Simulation summary

(001) W$_5$Pt$_2$ surface (space group I4/mmm, tetragonal) | r2SCAN | workfunction: 5.33 eV
(010) NiRuSi$_2$ surface (space group P2$_1$, monoclinic), NSP calculation | r2SCAN | surface formation energy: 1.82 J m⁻²
HfNiP (space group Pnma), (013) surface, no spin | r2SCAN | surface formation energy: 1.90 J m⁻²
Y$_7$BiN$_7$ (space group P4/mmm, tetragonal) | r2SCAN | E$_f$: -1.75 eV atom⁻¹
Li$_2$SiSe$_3$ (space group Cmc2$_1$, orthorhombic) | r²SCAN+rVV10 | bulk modulus B$_0$: 34 GPa
(111) In$_4$PbBi$_3$ surface (space group I4/mcm, tetragonal) | r²SCAN+rVV10 | workfunction: 4.11 eV
K$_5$Hf$_{12}$N$_{18}$ (space group P2/m, monoclinic) | r2SCAN | bulk modulus B$_0$: 130 GPa
Bi2UO6 (space group P-3m1) | r2SCAN | rigidity modulus: 54 GPa | E: 145 GPa
Ti$_9$Ge$_2$N$_8$ (space group P6$_3$/mmc, hexagonal) | r2SCAN | E$_f$: -1.68 eV atom⁻¹
Re$_2$Mn$_4$Fe$_8$Si$_4$Bi$_5$ (space group Cmmm, orthorhombic) | r2SCAN | volume per atom: 16.4 Å³ per atom
(001) NiTi$_2$Mo$_{14}$S$_{31}$ surface (space group P1, triclinic) | r2SCAN | ΔE$_{ads}$ of undissociated H$_2$O at the r²SCAN level: -1.03 eV
ordered MgSe$_{0.75}$S$_{0.25}$ (space group Pm$\bar{3}$m, cubic) | r²SCAN+rVV10 | magnetic moment per atom: 0.00 μ_B/atom
BiGaS$_3$ (space group Pm, monoclinic) | r²SCAN+rVV10 | E$_f$: -0.62 eV atom⁻¹
Mn$_3$Si (trimanganese silicide) (space group I$\bar{4}$, tetragonal) | r2SCAN | density: 5.83 g/cm^3 | atomisation energy per atom: 3.79 eV atom⁻¹ | DOS at the Fermi level: 0.435 per eV per atom; vs measured: Mn3Si (high temperature form): density 6.6 g/cm³ (pycnometry)
tetragonal HgBeTe2 (space group P-42c), (001) face | r²SCAN+rVV10 | surface formation energy: 0.44 J m⁻²
(130) LaY$_2$S$_4$ surface (space group Cmcm, orthorhombic) | r2SCAN | workfunction: 2.47 eV